Simulation summary

1. Al(C₂H₅)₃ + CF₃ → Al(CH₃CH)(C₂H₅)₂ + CHF₃ TS (abstraction, gas phase), on the doublet surface: ωB97X-D3(BJ) bond-breaking C···H distance 1.25 Å, Mayer bond order for the C-H bond being cleaved 0.60, incipient C–H bond distance 1.50 Å, Mayer bond order between the bond-forming C and H atoms 0.37
2. the reaction Al(CH3)2Cl* + RuCl4* → Al(CH3)2Cl2* + RuCl3* on Al/Ru-terminated RuAl(110): harmonic transition-state theory on r2SCAN+rVV10//rev-vdW-DF2 (remark: the same calculation in rev-vdW-DF2 missed its lab check on barriers; a bond is so stretched that an adsorbate may be little more than its pieces; the energy of spin polarization is rev-vdW-DF2's; close to its periodic image, so may depend on the cell's size; only an estimate, as no saddle converged; the slab's lower magnetic state isn't used; further bonds break past the saddle) common logarithm of the rate constant of the back reaction in s⁻¹ per site, at 300 °C and unit coverages 5.2
3. monoclinic P21/c Hf₀.₅Zr₀.₅O₂ with 3.12% cation-site Be doping and 1.56% of O sites vacant for charge compensation, εxx = εyy = 0% referred to the polar phase's (001) plane, this phase's own lowest-energy orientation, one SQS realization, Zr₁₆Hf₁₅BeO₆₃: DFT (LDA) (remark: not checked against measurements) film energy relative to the polar orthorhombic phase (Pca2_1) film -41.2 meV per formula unit
4. beta-Si₃N₄, antisite silicon on the nitrogen sublattice next to titanium on the silicon site, charge +3, spin 1, on the N site with 3 Si at a mean 1.74 Å, about Cs symmetry, nucleus: Si with 4 N at 1.70 to 1.76 Å, 2.8 Å from the atom with the most spin: PBEsol on HSE06 geometries Voronoi atomic spin population ρ 0.012 electrons
5. 4H-SiC, iron on the silicon site, at a hexagonal (h) Si lattice site, total spin moment 3 μB in the +1 charge state and 4 μB in the 0 charge state: DD-r2SCAN (remark: the spin is unsure) offset ΔQ of the potential energy curve minima for charge states +1 and 0 0.70 amu^½ Å, max. atomic displacement, +1/0 0.05 Å
6. O interstitial defect near the interface between SiO₂ and the underlying Si₃N₄, interface 2, 1.4 Å deep in a-Si₃N₄, charge +2 with 2 Si neighbours, charge -2 with 2 Si neighbours, Fermi energy at the a-Si₃N₄ valence-band top, O₂-molecule reservoir: DFT-HSE06 (remark: one site in one model; includes a wider rearrangement of the stack; the defect moves or rebonds away from this site; not converged with the cell's size; its depth differs with its charge; not checked against measurements) E_form(q = +2) -1.05 eV
7. CHCHN adsorbate on NiAl(100), Al-terminated: RPBE//rev-vdW-DF2 (remark: the same calculation in rev-vdW-DF2 missed its lab check) formation energy relative to CH₄(g), NH₃(g) and H₂(g) 1.90 eV
8. ZrN (space group Fm3̄m), boron interstitial, B replaces N and the displaced N goes off-lattice (lowest-energy site), 1 N neighbours, vs. α-rhombohedral B: r2SCAN+rVV10 on rescaled r2SCAN geometries (remark: not checked against measurements) solution energy without ZPE correction 3.59 eV
9. F-43m InAs containing 5.6×10²⁰ cm⁻³ of Hf_In defects (3.12% of In sites), non-SOC calculation, ordered array of charge-neutral dopants, undoped r2SCAN+rVV10 cell parameters: TASK on r2SCAN geometries (remark: not checked against measurements; dopant states pin the Fermi level, so the carrier count is an estimate) rms electron–impurity matrix element times supercell volume at momentum transfer 0.90 Å⁻¹, 1.27 eV from the band edge 130 eV Å³
10. a single Mg adatom on Si(100)-(2×1), with one OH and one H on each dimer, and every OH on the same side of the row: transition-state theory on rev-vdW-DF2 (remark: the same calculation in r2SCAN+rVV10 missed its lab check on barriers; the adatom is only metastable, as it can react with the surface; the search for paths was incomplete; a saddle lies slightly off the traced path; the prefactor is assumed, and may be tenfold off) single-path hopping rate in the most favorable direction at 25 °C 110000 s⁻¹, single-path hopping rate in the most favorable direction at 100 °C 4.9e+06 s⁻¹, single-path hopping rate in the most favorable direction at 250 °C 4.1e+08 s⁻¹, single-path hopping rate in the most favorable direction at 400 °C 5.1e+09 s⁻¹
11. SiH3Cl adsorbed on Si-terminated MnP-type RhSi(011) (axes b < a < c) precovered with 8.8 Cl per nm², 1.58 nm² cell: rev-vdW-DF2 silicon–hydrogen bond length in the adsorbate 1.49 Å, silicon–chlorine bond length in the adsorbate 2.08 Å
12. Ge, substitutional tin impurity next to a hydrogen interstitial, at the measured lattice, charge 0, spin 1/2, about C3v symmetry, nucleus: Ge with 4 Ge at 2.45 Å, 6.26 Å from the atom with the most spin, mean of 3 alike: r2SCAN on HSE06 geometries (remark: this charge is never the stable one; sensitive to the k-mesh; the isotropic part lacks core polarization) isotropic component of the germanium-73 hyperfine tensor -5.78 MHz, anisotropic ⁷³Ge hyperfine coupling constant b (A∥ = a + 2b) -0.70 MHz